Computed values

Crystal  Space group  Case  Functional  Remark  Result  measured
CsKZrO3  C2/m  -  r2SCAN+rVV10  -  computed direct band gap 3.91 eV  -
LaN  #107  -  r²SCAN  -  density 6.75 g/cm^3; formation energy ΔEcp relative to the most competing phases -201 meV per atom; crystal binding energy relative to isolated atoms 5.89 eV/atom  LaN (Fm-3m): cohesive energy = 1205 kJ/mol (heats of formation); LaN (cubic, Fm-3m): density = 6.85 g/cm³ (theoretical density)
Ta4NbC4H  #87  -  r²SCAN  -  density 13.11 g/cm^3; crystal binding energy relative to isolated atoms 7.75 eV/atom; DOS at EF 0.257 per eV per atom  -
Y5Pd2Cd  #140  -  r²SCAN  -  volume 26 A^3/atom  -
RbSnBr2Cl  #62  -  HSE  -  computed bandgap 3.6 eV  -
NbBrCl  #216  (100) slab  HSE06, with the vacuum from r2SCAN+rVV10  -  ionisation energy calculated with HSE06 4.62 eV; EA (HSE06, most stable surface) 2.19 eV  -
as-grown Si:Ga (Ga concentration 10^19.55 cm⁻³, growth at 400 °C)  -  -  VASP (PBEsol with hybrid band edges)  -  log₁₀ of the hole density in cm⁻³ 19.55; acceptor transition level relative to the VBM 0.0431 eV; chemical-potential supersaturation 0.569 eV  -
hexagonal YGaO3  #185  neutral vacant oxygen site (VO)  r²SCAN  -  change in net spin moment caused by a single vacancy 0.00 μB  -
H|Si2|Cl at −3% strain with 16×10¹² electrons per cm²  -  -  VASP (PBE, rigid bands)  -  Stark contribution to the band-gap shift -28 meV; VG 2.56 V; capacitance equivalent thickness 1.66 nm  -
Sr3Sb2O3  #173  -  r2SCAN with spin-orbit coupling  -  valley splitting energy at the top of the valence band with the r2SCAN meta-GGA 180 meV  -
LiGaSi2N4  #82  -  HSE  -  computed bandgap 4.6 eV  -
GaP:Be (N_Be = 10^18.5 cm⁻³, T_growth = 480 °C, anion share = 0.8)  -  -  VASP (PBEsol)  -  log₁₀ of the hole density in cm⁻³ 18.41; log10 of the number of compensating elementary charges per cm³ 12.64; log₁₀ of the solute saturation concentration in cm⁻³ 18.61; chemical-potential supersaturation -0.0361 eV  -
Au on 1-plane AlP on GaP(110)  -  -  Ours   (PBE)  -  electron Schottky barrier 1.66 eV; ideal work of separation 1.81 J/m^2; pinning parameter S 0.11  -
4H-SiC grown at T = 1800 °C with anion share 1 and doped with Ga to 10^18.3 cm^-3  -  -  Ours   (r2SCAN)  -  log₁₀ of the hole density in cm⁻³ 17.50; acceptor transition level relative to the VBM 0.183 eV; log10 of the number of compensating elementary charges per cm³ 12.09  -
TlY2F7  #65  -  HSE  -  computed bandgap 6.6 eV  -
Zr2ReNi  #225  -  r2SCAN+rVV10  -  maximum local magnetic moment 0.56 μB; magnetization 0.00 T; absolute DOS spin polarization at EF 0.0 %; E(lowest non-FM order) − E(FM) -27 meV per magnetic atom  -
Li3OI  #63  (151) slab  r2SCAN+D4  -  specific surface energy 0.1 J/m^2  -
LaPdGe2  #63  -  r²SCAN  -  density 7.66 g/cm^3; formation energy ΔEcp relative to the most competing phases -5 meV per atom; crystal binding energy relative to isolated atoms 4.83 eV/atom; DOS at EF 0.33 per eV per atom  -
MgCr2Ge2  #139  -  GGA-PBE  -  formation enthalpy 0.1 eV/atom  -
Sr2ZnN2  I4/mmm  C on N's site  r2SCAN+rVV10, against HSE06's band edges  -  acceptor ionisation energy (EA − EV) 1.07 eV; distance of the deepest charge transition level from the closer band edge 0.62 eV  -
Sr3Ti2Ta2O12  #155  -  r²SCAN  -  magnetic moment per atom 0.0 μ_B/atom  -
EuAlSiH  P3m1  -  r²SCAN  the magnetic order is undecided  maximum local magnetic moment 6.62 μB; magnetization 1.16 T; absolute DOS spin polarization at EF 13 %; E(lowest non-FM order) − E(FM) 1 meV per magnetic atom  -
NaTe2O4Cl  #123  (110) slab  band alignment in G0W0 (on r2SCAN's bands)  -  ionization energy (G0W0) 8.23 eV; EA (G0W0, most stable surface) 6.69 eV  -
ZrVSi  #139  -  r²SCAN  -  maximum local magnetic moment 0.86 μB; magnetization 0.00 T; absolute DOS spin polarization at EF 0.0 %; E(lowest non-FM order) − E(FM) -11 meV per magnetic atom  -
Sr5ZrTi4O15  #166  (01-12) slab  band alignment in G0W0 (on r2SCAN's bands)  -  ionization energy (G0W0) 6.85 eV; EA (G0W0, most stable surface) 2.96 eV  -
orthorhombic antiperovskite Ca3PN  -  -  r2SCAN+rVV10  -  formation enthalpy -1.3 eV/atom  -
Ca2H2S3  #164  -  r²SCAN  -  density 2.04 g/cm^3  -
ZnW2S7  #5  -  HSE  -  computed bandgap 1.8 eV  -
GaP:Mg ([Mg] = 5×10¹⁶ cm⁻³, ε = +0.52%)  -  -  VASP (r2SCAN)  -  dopant ionization energy 45.3 meV; √⟨r²⟩ 2.47 nm; freeze-out temperature 146 K  -
KW2As2  I4/mmm  -  r²SCAN  -  volume 22 A^3/atom  -
PdS6Cl2  #64  -  G0W0 from r2SCAN  -  one-shot GW band gap 1.99 eV  -
BaIr2SiP  #107  -  r²SCAN  -  density 9.36 g/cm^3; crystal binding energy relative to isolated atoms 5.83 eV/atom; DOS at EF 0.34 per eV per atom  -